Calculated properties

Calculations on tetragonal ordered NaIn0.5Al0.5Se2 in I-4 with hybrid DFT (HSE06) yield a computed E_g of 2.94 eV.